| Crystal | Theory | Remark | Fragmentation energy at 0 K [eV] |
|---|---|---|---|
| the gas-phase dissociation Pd(PF3)2⁻ → Pd(PF3) + PF3⁻ | ωB97M-V//ωB97X-D3(BJ) | not checked against measurements | 2.21 |
| gas-phase unimolecular decomposition of the Rh(CO)(NH$_3$) cation to the Rh(NH$_3$) cation and neutral CO | ωB97M-V//ωB97X-D3(BJ) | not checked against measurements; unsure, as CCSD(T) disagrees; a ground state's spin is unsure | 1.59 |